formula	space group	system	functional	average distance from Hf to its 4 nearest neighbors [Å]	average distance from Nb to its 4 nearest neighbors [Å]
HfNbSi2C4	Pm	(2+2) SL	r2SCAN	2.170	2.147